V₂Pd₃Pt₃ (Fmmm) / hybrid DFT (HSE06) / formation energy per atom -0.60 eV atom⁻¹
ordered W₀.₇₅Mo₀.₂₅Mn₂ (P3m1) / SCAN / formation energy per atom 0.15 eV atom⁻¹
ScHf₃C₂O₂ (P3m1) / MACE-MPA-0 (machine-learned potential) / V/N 12.4 Å³/atom
Mn₂Ga₂AlIn (Amm2) / DFT-PBEsol / net spin moment 0.46 μB/atom
Fe2Co4Si3Ge (Pmm2), -2% uniaxial strain along [001] / DFT-PBEsol / unit-cell edge length a 3.754 angstrom / length of lattice vector b 4.846 angstrom / c-axis lattice parameter 6.377 angstrom / D_calc 7.219 g cm⁻³ / average nearest-neighbor distance ⟨dNN⟩ 2.320 angstrom / d_min(Si–first shell) 2.274 angstrom
SrMgAg₅ (I4̄m2), biaxial ε∥ = +0.5%, (001) plane / DFT (r2SCAN) / V/N 20.8 Å³/atom
KAgBa₂Sb₂ (P6̄m2) / DFT-PBEsol / formation energy per atom -0.58 eV atom⁻¹
RbH2I (Pmmn) / rev-vdW-DF2 (remark: doubtful) / V/N 28.8 Å³/atom